DFT results

## CaFe₂Si₂(101) surface in I4/mmm, tetragonal, 3.6 Å thick film
DFT-LDA results
remark: doubtful: it includes the strain energy of another functional's geometry
surface energy per unit area: 2.1 J/m^2

## TaCo(110) surface in Cmcm, orthorhombic, 12.7 Å thick film
EAM (force field) results
surface energy per unit area: 2.1 J/m^2

## Mg₄AgCu(100) surface in I422, tetragonal, 9.7 Å thick film
r2SCAN+rVV10 results
surface energy per unit area: 1.2 J/m^2

## CoCrP₂(001) surface in P2₁/m, monoclinic, 11.6 Å thick film
PET-OMat-S (machine-learned potential) results
surface energy per unit area: 1.7 J/m^2

## Ag₃Al₄(112̄0) surface in R3̄m, rhombohedral, 4.4 Å thick film
PET-MAD-S 1.6 (machine-learned potential) results
remark: doubtful: the cells may differ in a second way, such as a distortion that only some of them made, so their differences needn't come from the stated change
surface energy per unit area: 1.0 J/m^2

## CrIr in P-6m2, (11-20) surface, 4.0 Å film
r2SCAN+SOC results
surface energy per unit area: 2.5 J/m^2

## Mg₂Au₃Bi(110) surface in P4/mmm, tetragonal, 7.1 Å thick film
GGA-PBEsol results
surface energy per unit area: 0.7 J/m^2

## CuInS₂ (copper indium sulfide) in Pna2₁, orthorhombic, (010)-oriented surface, 3.9 Å thick film
PET-OMat-S (machine-learned potential) results
surface energy per unit area: 0.3 J/m^2

## TiMn2Al in Fm-3m, (110) surface, 6.2 Å film
GGA-PBEsol results
remark: doubtful
surface energy per unit area: 2.5 J/m^2

## AgBS₂(001) surface in C2/c, monoclinic, 11.6 Å thick film
PBEsol+D3(BJ) results
remark: doubtful: it includes the strain energy of another functional's geometry
surface energy per unit area: 0.6 J/m^2

## CoPdAu2Sn4 in C2/m, (010) surface, 4.1 Å film
GGA-PBEsol results
surface energy per unit area: 0.9 J/m^2

## Pd₃Zn₂Al₂(0001) surface in R3̄m, rhombohedral, 13.6 Å thick film
optB86b-vdW results
remark: doubtful: it includes the strain energy of another functional's geometry
surface energy per unit area: 1.3 J/m^2